Relaxed structures from a DFT study of these cases:
- a layer of atomic F on the Si-terminated hexagonal MoSi2(10-11) surface; 9.8 F atoms/nm²
- subsurface interstitial F under the Si-terminated hexagonal MoSi2(10-11) surface
- inward diffusion of F at the Si-terminated hexagonal MoSi2(10-11) surface
- outward diffusion of F at the Si-terminated hexagonal MoSi2(10-11) surface
- the transition state for diffusion of F into the Si-terminated hexagonal MoSi2(10-11) surface

They can include metastable forms, forms that only their symmetry keeps from distorting, and reference structures, such as a clean host or a free molecule. Many lattices were held, and may come from another functional. Learned potentials proposed many of the starting structures, and made any amorphous part.

A slab (7 F, 18 Mo and 40 Si atoms), relaxed in rev-vdW-DF2 with the first 18 atoms held:
65
Lattice="8.0505 0 0 -2.6412 8.8361 0 0 0 23.8" pbc="T T F"
Si 4.406 2.539 5.5
Si 6.859 3.272 5.518
Si 3.085 6.957 5.5
Si 5.538 7.69 5.518
Si 1.932 0.578 6.096
Si 0.611 4.996 6.096
Mo 4.406 0.114 6.648
Si 6.879 0.835 6.639
Mo 3.085 4.532 6.648
Si 5.559 5.253 6.639
Mo 0.622 2.592 7.217
Mo -0.699 7.01 7.217
Si 3.085 2.107 7.795
Mo 5.548 2.862 7.786
Si 1.764 6.525 7.795
Mo 4.228 7.28 7.786
Si 0.632 0.189 8.338
Si -0.689 4.607 8.338
Si 5.5 0.471 8.891
Si 1.744 4.178 8.865
Si 4.176 4.894 8.896
Si 0.425 8.59 8.87
Si 7.301 2.177 9.501
Si 5.975 6.596 9.518
Si 4.209 2.44 10.044
Mo 1.724 1.717 10.055
Mo 0.398 6.139 10.073
Si 2.891 6.849 10.057
Mo 5.97 4.207 10.641
Mo 4.651 8.619 10.632
Mo 4.189 0.037 11.176
Si 0.382 3.709 11.194
Mo 2.85 4.46 11.158
Si -0.923 8.126 11.207
Si 5.964 1.775 11.756
Si 4.633 6.214 11.812
Si 0.358 1.327 12.307
Si 2.804 2.11 12.341
Si -1.012 5.782 12.353
Si 1.493 6.495 12.397
Si 4.628 3.811 13.026
Si 3.207 8.203 13.112
Mo -0.932 3.294 13.409
Si 1.532 4.062 13.412
Mo -2.306 7.811 13.464
Si 0.242 8.458 13.461
Mo 4.551 1.431 14.034
Mo 3.327 5.734 14.057
Mo 1.456 1.681 14.48
Mo 0.108 6.058 14.55
Si 7.057 0.969 14.6
Si 5.958 4.896 15.039
Si 3.128 3.377 15.348
Si 4.752 6.934 15.591
Si -0.568 8.227 15.729
Si 5.651 2.682 15.841
Si 0.491 3.802 15.75
Si 1.986 6.685 16.076
F 2.268 8.277 16.462
F 3.344 3.539 16.978
F 4.88 7.202 17.173
F 0.079 3.542 17.299
F -0.714 8.385 17.337
F 5.856 2.239 17.371
F 2.067 6.027 17.547

A slab (7 F, 18 Mo and 40 Si atoms), relaxed in rev-vdW-DF2 with the first 18 atoms held:
65
Lattice="8.0505 0 0 -2.6412 8.8361 0 0 0 23.8" pbc="T T F"
Si 4.406 2.539 5.5
Si 6.859 3.272 5.518
Si 3.085 6.957 5.5
Si 5.538 7.69 5.518
Si 1.932 0.578 6.096
Si 0.611 4.996 6.096
Mo 4.406 0.114 6.648
Si 6.879 0.835 6.639
Mo 3.085 4.532 6.648
Si 5.559 5.253 6.639
Mo 0.622 2.592 7.217
Mo -0.699 7.01 7.217
Si 3.085 2.107 7.795
Mo 5.548 2.862 7.786
Si 1.764 6.525 7.795
Mo 4.228 7.28 7.786
Si 0.632 0.189 8.338
Si -0.689 4.607 8.338
Si 5.497 0.477 8.894
Si 1.748 4.176 8.869
Si 4.18 4.894 8.893
Si 0.426 8.591 8.873
Si 7.308 2.178 9.493
Si 5.982 6.602 9.509
Si 4.209 2.438 10.047
Mo 1.733 1.72 10.07
Mo 0.408 6.14 10.062
Si 2.89 6.855 10.05
Mo 5.973 4.206 10.628
Mo 4.648 8.627 10.612
Mo 4.183 0.039 11.189
Si 0.394 3.708 11.195
Mo 2.866 4.465 11.185
Si -0.92 8.13 11.226
Si 5.975 1.772 11.743
Si 4.632 6.217 11.791
Si 0.38 1.342 12.31
Si -0.992 5.782 12.28
Si 2.823 2.086 12.378
Si 1.513 6.506 12.38
Si 4.606 3.799 13
Si 3.224 8.203 13.065
Mo -0.952 3.292 13.403
Si 1.557 4.052 13.432
Mo -2.315 7.783 13.407
Si 0.159 8.443 13.533
Mo 4.577 1.366 14.095
Mo 3.359 5.806 14.129
Si 7.109 0.979 14.509
Mo 1.461 1.737 14.54
Mo 0.105 6.006 14.476
Si 5.816 5.106 14.812
Si 3.179 3.43 15.415
Si 5.69 2.869 15.692
Si 0.503 3.841 15.758
Si 1.806 7.014 15.899
Si 4.555 7.203 15.855
Si -1.234 7.426 15.884
F 1.796 8.737 15.926
F 1.714 0.194 16.404
F 4.066 8.31 16.978
F 3.251 3.611 17.056
F 5.973 2.441 17.219
F 0.18 3.728 17.343
F 1.861 6.755 17.492

A slab (7 F, 18 Mo and 40 Si atoms), relaxed in rev-vdW-DF2 with the first 18 atoms held:
65
Lattice="8.0505 0 0 -2.6412 8.8361 0 0 0 23.8" pbc="T T F"
Si 4.406 2.539 5.5
Si 6.859 3.272 5.518
Si 3.085 6.957 5.5
Si 5.538 7.69 5.518
Si 1.932 0.578 6.096
Si 0.611 4.996 6.096
Mo 4.406 0.114 6.648
Si 6.879 0.835 6.639
Mo 3.085 4.532 6.648
Si 5.559 5.253 6.639
Mo 0.622 2.592 7.217
Mo -0.699 7.01 7.217
Si 3.085 2.107 7.795
Mo 5.548 2.862 7.786
Si 1.764 6.525 7.795
Mo 4.228 7.28 7.786
Si 0.632 0.189 8.338
Si -0.689 4.607 8.338
Si 5.495 0.478 8.898
Si 1.747 4.178 8.87
Si 4.182 4.895 8.894
Si 0.427 8.591 8.872
Si 7.306 2.18 9.499
Si 5.986 6.604 9.508
Si 4.21 2.436 10.048
Si 2.888 6.863 10.049
Mo 1.735 1.723 10.071
Mo 0.41 6.139 10.059
Mo 5.977 4.205 10.632
Mo 4.652 8.631 10.604
Mo 4.177 0.031 11.185
Si 0.393 3.709 11.206
Mo 2.864 4.478 11.187
Si -0.926 8.129 11.232
Si 5.963 1.774 11.761
Si 4.639 6.213 11.781
Si 0.361 1.351 12.318
Si -0.973 5.772 12.292
Si 2.79 2.1 12.375
Si 1.501 6.509 12.382
Si 4.596 3.805 12.985
Si 3.27 8.196 13.059
Mo -0.968 3.309 13.434
Mo -2.285 7.766 13.38
Si 1.552 4.071 13.463
Si 0.158 8.473 13.578
Mo 4.615 1.375 13.989
Mo 3.359 5.834 14.16
Mo 1.437 1.727 14.542
Mo 0.093 6.021 14.48
Si 7.094 0.904 14.565
Si 5.775 5.208 14.706
Si 1.795 7.693 15.321
Si 3.218 3.33 15.387
Si 5.72 2.783 15.639
Si 0.566 3.885 15.8
Si -1.352 7.442 15.864
Si 4.43 7.006 16.336
F 1.636 0.223 16.375
F 4.113 8.581 16.8
F 1.631 8.073 16.897
F 3.277 3.502 17.021
F 6.018 2.611 17.209
F 0.312 3.75 17.39
F 4.082 6.203 17.693

A slab (7 F, 18 Mo and 40 Si atoms), relaxed in rev-vdW-DF2 with the first 18 atoms held:
65
Lattice="8.0505 0 0 -2.6412 8.8361 0 0 0 23.8" pbc="T T F"
Si 4.406 2.539 5.5
Si 6.859 3.272 5.518
Si 3.085 6.957 5.5
Si 5.538 7.69 5.518
Si 1.932 0.578 6.096
Si 0.611 4.996 6.096
Mo 4.406 0.114 6.648
Si 6.879 0.835 6.639
Mo 3.085 4.532 6.648
Si 5.559 5.253 6.639
Mo 0.622 2.592 7.217
Mo -0.699 7.01 7.217
Si 3.085 2.107 7.795
Mo 5.548 2.862 7.786
Si 1.764 6.525 7.795
Mo 4.228 7.28 7.786
Si 0.632 0.189 8.338
Si -0.689 4.607 8.338
Si 5.496 0.478 8.896
Si 1.745 4.176 8.868
Si 4.179 4.895 8.894
Si 0.424 8.592 8.873
Si 7.302 2.178 9.503
Si 5.988 6.602 9.508
Mo 1.726 1.722 10.071
Si 4.203 2.437 10.05
Mo 0.406 6.134 10.064
Si 2.879 6.86 10.051
Mo 5.972 4.197 10.64
Mo 4.657 8.629 10.61
Mo 4.18 0.039 11.181
Si 0.386 3.703 11.211
Mo 2.853 4.462 11.176
Si -0.91 8.127 11.228
Si 5.958 1.777 11.772
Si 4.628 6.201 11.751
Si 0.336 1.339 12.336
Si -0.98 5.767 12.307
Si 2.793 2.079 12.387
Si 1.488 6.536 12.398
Si 4.592 3.799 12.994
Si 3.236 8.222 13.036
Mo 5.723 7.732 13.336
Mo -0.965 3.296 13.469
Si 1.531 4.067 13.451
Si 0.142 8.44 13.574
Mo 4.55 1.387 14.077
Mo 3.338 5.799 14.057
Mo 1.427 1.714 14.523
Mo 0.086 6.049 14.538
Si 7.082 0.816 14.689
Si 5.767 5.295 14.741
Si 3.144 3.411 15.384
Si 5.665 2.952 15.617
Si 4.558 7.476 15.711
Si 0.465 3.846 15.784
Si 1.874 7.096 15.922
F 1.805 8.816 15.998
F 1.687 0.252 16.323
Si -1.174 7.366 16.3
F 3.21 3.668 17.011
F 5.882 2.575 17.17
F 0.183 3.655 17.366
F 2.06 6.797 17.498
F -0.957 7.107 17.881

A slab (7 F, 18 Mo and 40 Si atoms), relaxed in rev-vdW-DF2 with the first 18 atoms held:
65
Lattice="8.0505 0 0 -2.6412 8.8361 0 0 0 23.8" pbc="T T F"
Si 4.406 2.539 5.5
Si 6.859 3.272 5.518
Si 3.085 6.957 5.5
Si 5.538 7.69 5.518
Si 1.932 0.578 6.096
Si 0.611 4.996 6.096
Mo 4.406 0.114 6.648
Si 6.879 0.835 6.639
Mo 3.085 4.532 6.648
Si 5.559 5.253 6.639
Mo 0.622 2.592 7.217
Mo -0.699 7.01 7.217
Si 3.085 2.107 7.795
Mo 5.548 2.862 7.786
Si 1.764 6.525 7.795
Mo 4.228 7.28 7.786
Si 0.632 0.189 8.338
Si -0.689 4.607 8.338
Si 5.488 0.479 8.898
Si 1.746 4.177 8.87
Si 4.178 4.906 8.893
Si 0.424 8.586 8.883
Si 7.301 2.171 9.496
Si 5.995 6.615 9.515
Si 4.193 2.444 10.05
Mo 1.725 1.715 10.073
Mo 0.411 6.137 10.069
Si 2.878 6.861 10.058
Mo 5.967 4.202 10.613
Mo 4.655 8.622 10.597
Mo 4.187 0.047 11.192
Si 0.37 3.684 11.207
Mo 2.839 4.469 11.179
Si -0.895 8.143 11.274
Si 5.966 1.779 11.727
Si 4.637 6.207 11.738
Si -0.982 5.759 12.29
Si 0.318 1.303 12.357
Si 2.743 2.072 12.383
Si 1.469 6.547 12.429
Si 4.58 3.781 13.008
Si 3.224 8.218 13.101
Mo 7.06 3.286 13.407
Si 1.485 4.071 13.43
Mo -2.296 7.727 13.361
Si 0.257 8.438 13.793
Mo 4.534 1.471 14.014
Mo 3.334 5.778 14.093
Mo 1.368 1.748 14.557
Si 5.74 5.299 14.565
Mo 0.072 5.993 14.557
Si 6.923 0.931 14.739
Si 3.235 3.422 15.158
Si 0.323 3.738 15.746
Si 4.401 7.557 15.674
Si -1.361 7.504 15.877
Si 1.911 6.219 16.227
F 1.537 0.306 16.35
Si 4.585 1.556 16.541
F 4.077 3.316 16.816
F 1.981 7.589 17.128
F -0.325 3.587 17.222
F 5.952 1.609 17.395
F 2.162 5.16 17.448
F 3.537 1.046 17.644

A slab (7 F, 18 Mo and 40 Si atoms), relaxed in rev-vdW-DF2 with the first 18 atoms held:
65
Lattice="8.0505 0 0 -2.6412 8.8361 0 0 0 23.8" pbc="T T F"
Si 4.406 2.539 5.5
Si 6.859 3.272 5.518
Si 3.085 6.957 5.5
Si 5.538 7.69 5.518
Si 1.932 0.578 6.096
Si 0.611 4.996 6.096
Mo 4.406 0.114 6.648
Si 6.879 0.835 6.639
Mo 3.085 4.532 6.648
Si 5.559 5.253 6.639
Mo 0.622 2.592 7.217
Mo -0.699 7.01 7.217
Si 3.085 2.107 7.795
Mo 5.548 2.862 7.786
Si 1.764 6.525 7.795
Mo 4.228 7.28 7.786
Si 0.632 0.189 8.338
Si -0.689 4.607 8.338
Si 5.493 0.473 8.897
Si 1.745 4.178 8.863
Si 4.182 4.898 8.893
Si 0.423 8.589 8.874
Si 7.297 2.171 9.498
Si 5.994 6.613 9.515
Si 4.199 2.441 10.04
Mo 1.716 1.716 10.07
Mo 0.406 6.135 10.075
Si 2.881 6.86 10.052
Mo 5.975 4.202 10.634
Mo 4.66 8.628 10.621
Mo 4.188 0.035 11.173
Si 0.373 3.697 11.193
Mo 2.846 4.461 11.163
Si -0.888 8.138 11.261
Si 4.638 6.209 11.737
Si 5.959 1.795 11.761
Si 0.339 1.333 12.345
Si -0.978 5.77 12.324
Si 2.78 2.068 12.357
Si 1.48 6.552 12.421
Si 4.593 3.797 12.953
Si 3.233 8.231 13.038
Si 1.484 4.051 13.396
Mo -2.306 7.741 13.356
Mo -0.975 3.314 13.483
Si 0.223 8.426 13.733
Mo 4.575 1.44 13.96
Mo 3.315 5.77 14.044
Mo 1.445 1.701 14.538
Mo 0.103 6.026 14.612
Si 7.057 0.916 14.717
Si 5.789 5.264 14.718
Si 3.208 3.386 15.139
Si 4.352 7.525 15.447
Si 5.555 3.018 15.674
Si 0.472 3.781 15.774
Si 1.99 6.494 16.188
F 1.769 0.172 16.461
Si -0.785 7.329 16.488
F 5.387 7.287 16.894
F 1.983 7.968 16.938
F 5.785 2.526 17.201
F 0.125 3.547 17.343
F 2.374 5.561 17.467
F -0.485 7.067 18.044

A slab (7 F, 18 Mo and 40 Si atoms), relaxed in rev-vdW-DF2 with the first 18 atoms held:
65
Lattice="8.0505 0 0 -2.6412 8.8361 0 0 0 23.8" pbc="T T F"
Si 4.406 2.539 5.5
Si 6.859 3.272 5.518
Si 3.085 6.957 5.5
Si 5.538 7.69 5.518
Si 1.932 0.578 6.096
Si 0.611 4.996 6.096
Mo 4.406 0.114 6.648
Si 6.879 0.835 6.639
Mo 3.085 4.532 6.648
Si 5.559 5.253 6.639
Mo 0.622 2.592 7.217
Mo -0.699 7.01 7.217
Si 3.085 2.107 7.795
Mo 5.548 2.862 7.786
Si 1.764 6.525 7.795
Mo 4.228 7.28 7.786
Si 0.632 0.189 8.338
Si -0.689 4.607 8.338
Si 5.498 0.469 8.896
Si 1.746 4.177 8.862
Si 4.181 4.89 8.889
Si 0.425 8.591 8.873
Si 7.301 2.176 9.496
Si 5.992 6.603 9.505
Si 4.209 2.437 10.038
Si 2.892 6.859 10.041
Mo 1.721 1.718 10.069
Mo 0.406 6.137 10.077
Mo 5.981 4.206 10.633
Mo 4.659 8.632 10.629
Mo 4.178 0.034 11.185
Si 0.385 3.713 11.191
Mo 2.857 4.462 11.158
Si -0.92 8.128 11.232
Si 5.974 1.794 11.77
Si 4.653 6.203 11.758
Si 0.37 1.373 12.328
Si -0.959 5.762 12.337
Si 2.821 2.087 12.352
Si 1.499 6.546 12.382
Si 4.632 3.822 12.927
Si 3.367 8.221 12.956
Si 1.531 4.078 13.405
Mo -2.239 7.762 13.424
Mo -0.948 3.352 13.495
Si 0.193 8.49 13.553
Mo 4.686 1.369 14.001
Mo 3.3 5.765 13.997
Mo 1.488 1.719 14.54
Si 7.141 0.874 14.624
Si 5.759 5.346 14.692
Mo 0.168 6.081 14.664
Si 3.244 3.389 15.089
Si 2.051 7.825 15.079
Si 5.624 2.987 15.628
Si 0.437 3.707 15.712
Si -1.448 7.644 15.822
F 1.771 0.317 16.383
Si 1.037 6.239 16.962
F 1.956 7.823 16.961
F 5.651 7.31 17.089
F 5.755 2.753 17.22
F 0.158 3.524 17.313
F 2.291 5.39 17.53
F 0.153 6.528 18.268

A slab (7 F, 18 Mo and 40 Si atoms), relaxed in rev-vdW-DF2 with the first 18 atoms held:
65
Lattice="8.0505 0 0 -2.6412 8.8361 0 0 0 23.8" pbc="T T F"
Si 4.406 2.539 5.5
Si 6.859 3.272 5.518
Si 3.085 6.957 5.5
Si 5.538 7.69 5.518
Si 1.932 0.578 6.096
Si 0.611 4.996 6.096
Mo 4.406 0.114 6.648
Si 6.879 0.835 6.639
Mo 3.085 4.532 6.648
Si 5.559 5.253 6.639
Mo 0.622 2.592 7.217
Mo -0.699 7.01 7.217
Si 3.085 2.107 7.795
Mo 5.548 2.862 7.786
Si 1.764 6.525 7.795
Mo 4.228 7.28 7.786
Si 0.632 0.189 8.338
Si -0.689 4.607 8.338
Si 5.491 0.493 8.907
Si 1.752 4.172 8.871
Si 4.184 4.889 8.897
Si 0.427 8.59 8.882
Si 7.289 2.187 9.515
Si 6.006 6.604 9.495
Mo 1.705 1.707 10.027
Si 2.87 6.859 10.039
Si 4.202 2.446 10.096
Mo 0.424 6.14 10.087
Mo 5.994 4.215 10.632
Mo 4.658 8.63 10.592
Mo 4.184 0.08 11.234
Si 0.401 3.71 11.218
Mo 2.869 4.441 11.18
Si -0.894 8.121 11.238
Si 4.627 6.306 11.691
Si 5.986 1.765 11.811
Si 0.337 1.296 12.326
Si 2.702 1.966 12.3
Si -0.962 5.79 12.351
Si 1.472 6.531 12.433
Si 4.846 4.213 12.909
Si 3.27 8.189 13.125
Mo -2.29 7.761 13.34
Mo -0.848 3.291 13.441
Si 1.604 3.992 13.441
Si 0.223 8.437 13.667
F 4.121 2.88 13.79
Mo 3.301 5.833 14.059
Mo 4.799 1.097 14.433
Mo 1.467 1.653 14.563
Mo 0.05 6.016 14.617
Si 7.207 0.895 14.702
Si 5.792 4.747 15.127
Si 4.963 6.963 15.622
Si 2.613 3.936 15.669
Si 0.219 3.643 15.765
Si 1.994 6.834 15.969
F 2.074 8.542 16.179
Si 4.763 2.8 16.313
F 1.812 0.284 16.428
Si -0.935 7.403 16.453
F -0.432 3.261 17.219
F 2.232 6.47 17.536
F 4.931 2.621 17.909
F -0.7 7.207 18.038

A slab (7 F, 18 Mo and 40 Si atoms), relaxed in rev-vdW-DF2 with the first 18 atoms held:
65
Lattice="8.0505 0 0 -2.6412 8.8361 0 0 0 23.8" pbc="T T F"
Si 4.406 2.539 5.5
Si 6.859 3.272 5.518
Si 3.085 6.957 5.5
Si 5.538 7.69 5.518
Si 1.932 0.578 6.096
Si 0.611 4.996 6.096
Mo 4.406 0.114 6.648
Si 6.879 0.835 6.639
Mo 3.085 4.532 6.648
Si 5.559 5.253 6.639
Mo 0.622 2.592 7.217
Mo -0.699 7.01 7.217
Si 3.085 2.107 7.795
Mo 5.548 2.862 7.786
Si 1.764 6.525 7.795
Mo 4.228 7.28 7.786
Si 0.632 0.189 8.338
Si -0.689 4.607 8.338
Si 5.482 0.469 8.892
Si 1.737 4.175 8.864
Si 4.173 4.886 8.895
Si 0.421 8.593 8.854
Si 7.279 2.16 9.521
Si 5.98 6.585 9.506
Si 4.192 2.43 10.034
Mo 1.695 1.718 10.054
Mo 0.402 6.124 10.074
Si 2.866 6.86 10.078
Mo 5.972 4.187 10.655
Mo 4.641 8.604 10.678
Mo 4.099 0.04 11.122
Si 0.368 3.69 11.2
Mo 2.838 4.453 11.173
Si -0.908 8.096 11.202
Si 4.677 6.127 11.748
Si 5.911 1.781 11.781
Si 0.406 1.376 12.333
Si 2.812 2.096 12.338
Si -0.909 5.757 12.365
Si 1.591 6.567 12.404
F 3.876 8.392 12.695
Si 4.644 3.838 12.976
Mo -2.276 7.702 13.324
Si 1.515 4.068 13.41
Mo -0.943 3.261 13.511
Si 0.092 8.5 13.527
Mo 4.611 1.448 13.985
Mo 3.361 5.753 14.177
Mo 1.442 1.702 14.556
Mo 0.193 6.019 14.632
Si 2.096 7.894 14.651
Si 7.023 0.949 14.856
Si 5.856 5.164 14.902
Si 3.233 3.336 15.105
Si 4.681 7.433 15.65
Si 5.51 2.949 15.826
Si 0.4 3.679 15.758
Si -1.061 7.384 16.334
F 1.812 0.258 16.355
Si 2.068 5.848 16.396
F -0.091 3.513 17.3
F 2.133 7.201 17.336
F 5.617 2.491 17.376
F 2.386 4.755 17.569
F -0.905 7.124 17.924

A slab (7 F, 18 Mo and 40 Si atoms), relaxed in rev-vdW-DF2 with the first 18 atoms held:
65
Lattice="8.0505 0 0 -2.6412 8.8361 0 0 0 23.8" pbc="T T F"
Si 4.406 2.539 5.5
Si 6.859 3.272 5.518
Si 3.085 6.957 5.5
Si 5.538 7.69 5.518
Si 1.932 0.578 6.096
Si 0.611 4.996 6.096
Mo 4.406 0.114 6.648
Si 6.879 0.835 6.639
Mo 3.085 4.532 6.648
Si 5.559 5.253 6.639
Mo 0.622 2.592 7.217
Mo -0.699 7.01 7.217
Si 3.085 2.107 7.795
Mo 5.548 2.862 7.786
Si 1.764 6.525 7.795
Mo 4.228 7.28 7.786
Si 0.632 0.189 8.338
Si -0.689 4.607 8.338
Si 5.49 0.464 8.919
Si 1.74 4.176 8.872
Si 4.186 4.893 8.895
Si 0.419 8.592 8.871
Si 7.282 2.177 9.514
Si 6.004 6.607 9.526
Si 4.176 2.441 10.03
Si 2.888 6.814 9.981
Mo 1.694 1.734 10.054
Mo 0.407 6.124 10.097
Mo 4.74 8.615 10.601
Mo 5.955 4.213 10.652
Mo 4.034 0.058 11.148
Si 0.363 3.695 11.226
Mo 2.834 4.471 11.181
Si -0.917 8.103 11.306
Si 5.908 1.873 11.768
Si 4.672 6.204 11.818
F 3.213 8.25 12.111
Si 0.317 1.291 12.384
Si 2.738 2.075 12.361
Si -1.007 5.756 12.392
Si 1.4 6.443 12.486
Si 4.607 3.814 12.986
Si 1.517 4.022 13.447
Mo -0.939 3.299 13.468
Mo -2.25 7.761 13.481
Si 0.278 8.396 13.765
Mo 4.582 1.441 13.942
Si 3.162 8.114 13.97
Mo 3.344 5.722 14.141
Mo 1.471 1.689 14.585
Si 7.116 1.059 14.716
Mo 0.091 5.957 14.66
Si 5.87 4.897 15.01
Si 3.229 3.345 15.197
Si 0.498 3.725 15.82
Si 4.881 6.894 15.802
Si 5.473 2.733 15.894
Si 1.976 6.374 16.265
Si -0.911 7.374 16.439
F 1.808 0.239 16.454
F 2.177 7.862 16.934
F 0.006 3.446 17.343
F 5.67 2.287 17.433
F 2.217 5.452 17.587
F -0.718 7.144 18.027

A slab (7 F, 18 Mo and 40 Si atoms), relaxed in rev-vdW-DF2 with the first 18 atoms held:
65
Lattice="8.0505 0 0 -2.6412 8.8361 0 0 0 23.8" pbc="T T F"
Si 4.406 2.539 5.5
Si 6.859 3.272 5.518
Si 3.085 6.957 5.5
Si 5.538 7.69 5.518
Si 1.932 0.578 6.096
Si 0.611 4.996 6.096
Mo 4.406 0.114 6.648
Si 6.879 0.835 6.639
Mo 3.085 4.532 6.648
Si 5.559 5.253 6.639
Mo 0.622 2.592 7.217
Mo -0.699 7.01 7.217
Si 3.085 2.107 7.795
Mo 5.548 2.862 7.786
Si 1.764 6.525 7.795
Mo 4.228 7.28 7.786
Si 0.632 0.189 8.338
Si -0.689 4.607 8.338
Si 5.479 0.465 8.916
Si 1.747 4.183 8.869
Si 4.178 4.912 8.908
Si 0.397 8.597 8.851
Si 7.284 2.188 9.533
Si 5.959 6.617 9.577
Mo 1.701 1.73 10.035
Si 4.198 2.461 10.037
Mo 0.35 6.113 9.989
Si 2.863 6.833 10.1
Mo 5.966 4.195 10.636
Mo 4.664 8.621 10.674
Mo 4.12 0.077 11.064
Si 0.396 3.762 11.216
Mo 2.88 4.433 11.163
Si -0.904 8.122 11.319
Si 5.961 1.754 11.772
Si 4.615 6.237 11.847
Si 2.762 2.038 12.307
Si -0.847 5.752 12.342
Si 0.37 1.331 12.375
F 1.519 7.224 12.376
Si 4.598 3.729 12.961
Si 1.538 4.172 13.428
Si 3.736 8.629 13.429
Mo -0.935 3.334 13.47
Mo -2.153 7.668 13.525
Mo 4.447 1.296 13.943
Si 1.773 7.5 14.047
Mo 3.48 5.69 14.332
Mo 1.55 1.702 14.523
Si 5.88 5.24 14.47
Mo 0.166 5.899 15.006
Si -0.11 8.406 15.012
Si 3.283 3.332 15.07
Si 6.238 1.995 15.498
Si 7.906 0.274 15.632
Si 0.519 3.541 15.855
Si 4.904 6.836 16.081
Si 2.126 6.062 16.545
F 5.714 2.525 16.949
Si -1.007 6.331 17.16
F 2.338 7.498 17.315
F 0.226 3.135 17.402
F 2.452 5.034 17.762
F -0.673 7.634 18.069
F -1.285 5.195 18.267

A slab (7 F, 18 Mo and 40 Si atoms), relaxed in rev-vdW-DF2 with the first 18 atoms held:
65
Lattice="8.0505 0 0 -2.6412 8.8361 0 0 0 23.8" pbc="T T F"
Si 4.406 2.539 5.5
Si 6.859 3.272 5.518
Si 3.085 6.957 5.5
Si 5.538 7.69 5.518
Si 1.932 0.578 6.096
Si 0.611 4.996 6.096
Mo 4.406 0.114 6.648
Si 6.879 0.835 6.639
Mo 3.085 4.532 6.648
Si 5.559 5.253 6.639
Mo 0.622 2.592 7.217
Mo -0.699 7.01 7.217
Si 3.085 2.107 7.795
Mo 5.548 2.862 7.786
Si 1.764 6.525 7.795
Mo 4.228 7.28 7.786
Si 0.632 0.189 8.338
Si -0.689 4.607 8.338
Si 5.494 0.476 8.896
Si 1.744 4.177 8.865
Si 4.179 4.899 8.893
Si 0.423 8.589 8.878
Si 7.298 2.172 9.496
Si 5.993 6.606 9.511
Si 4.195 2.438 10.042
Mo 1.72 1.72 10.074
Mo 0.406 6.134 10.07
Si 2.877 6.862 10.053
Mo 5.966 4.196 10.64
Mo 4.662 8.629 10.607
Mo 4.185 0.045 11.186
Si 0.369 3.69 11.197
Mo 2.838 4.465 11.171
Si -0.9 8.128 11.251
Si 5.97 1.776 11.75
Si 4.635 6.209 11.732
Si 0.327 1.328 12.35
Si -0.978 5.765 12.316
Si 2.789 2.065 12.383
Si 1.489 6.547 12.422
Si 4.588 3.82 12.96
Si 3.233 8.225 13.06
Mo 5.727 7.722 13.336
Si 1.479 4.078 13.403
Mo 7.058 3.265 13.497
Si 0.163 8.415 13.655
Mo 4.552 1.404 14.07
Mo 3.332 5.787 14.069
Mo 1.421 1.698 14.542
Mo 0.101 6.014 14.568
Si 7.059 0.807 14.731
Si 5.784 5.345 14.75
Si 3.137 3.438 15.136
Si 5.526 3.086 15.679
Si 4.524 7.458 15.731
Si 0.405 3.759 15.755
F 4.331 0.592 15.876
F 1.663 0.265 16.315
Si 1.953 6.262 16.299
Si -1.154 7.377 16.296
F 5.657 2.689 17.23
F 0.025 3.529 17.314
F 2.389 5.028 17.315
F 1.96 7.423 17.42
F -0.979 7.119 17.883

A slab (7 F, 18 Mo and 40 Si atoms), relaxed in rev-vdW-DF2 with the first 18 atoms held:
65
Lattice="8.0505 0 0 -2.6412 8.8361 0 0 0 23.8" pbc="T T F"
Si 4.406 2.539 5.5
Si 6.859 3.272 5.518
Si 3.085 6.957 5.5
Si 5.538 7.69 5.518
Si 1.932 0.578 6.096
Si 0.611 4.996 6.096
Mo 4.406 0.114 6.648
Si 6.879 0.835 6.639
Mo 3.085 4.532 6.648
Si 5.559 5.253 6.639
Mo 0.622 2.592 7.217
Mo -0.699 7.01 7.217
Si 3.085 2.107 7.795
Mo 5.548 2.862 7.786
Si 1.764 6.525 7.795
Mo 4.228 7.28 7.786
Si 0.632 0.189 8.338
Si -0.689 4.607 8.338
Si 1.736 4.184 8.839
Si 5.494 0.465 8.9
Si 4.177 4.898 8.891
Si 0.421 8.586 8.874
Si 7.293 2.174 9.504
Si 5.976 6.608 9.541
Si 4.195 2.439 10.03
Mo 1.714 1.708 10.051
Mo 0.39 6.14 10.083
Si 2.89 6.853 10.06
Mo 4.66 8.619 10.646
Mo 5.948 4.207 10.663
Mo 2.808 4.459 11.097
Mo 4.179 0.036 11.16
Si 0.375 3.701 11.196
Si -0.899 8.121 11.288
Si 5.966 1.788 11.768
Si 4.656 6.207 11.828
Si 0.338 1.321 12.321
Si 2.759 1.991 12.33
Si -0.943 5.796 12.377
Si 1.5 6.564 12.415
Si 4.446 3.728 12.803
Si 3.256 8.239 13.114
Mo -0.834 3.314 13.408
Si 1.563 4.036 13.392
Mo -2.263 7.796 13.471
Si 0.314 8.434 13.738
Mo 4.633 1.489 13.935
Mo 3.281 5.77 13.984
F 5.741 4.554 14.346
Mo 1.448 1.705 14.519
Si 7.03 1.05 14.722
Mo 0.238 5.996 14.652
Si 3.263 3.392 15.147
Si 4.802 6.775 15.665
Si 0.63 3.752 15.817
Si 6.291 4.828 16.022
Si 5.502 2.529 16.146
Si 2.058 6.66 16.171
Si -0.929 7.487 16.239
F 1.805 0.354 16.346
F 2.211 8.198 16.721
F 0.401 3.448 17.416
F 2.329 5.841 17.555
F 5.383 2.017 17.671
F -0.896 7.25 17.848
